We ran optB88-vdW on a (11-20)-oriented TlAsTe2 surface (R3m) (10.4 Å film) (remark: doubtful: it includes the strain energy of another functional's geometry) and found that its surface energy is 0.4 J/m².